First-principles data

Sr₂ZnO₂Br₂ (C2/m) | r²SCAN | average of the 2 shortest interatomic distances from the Zn site: 1.791 Å
SrPbZnO₂ICl (Cm) | HSE | average of the 2 shortest interatomic distances from the Zn site: 1.834 Å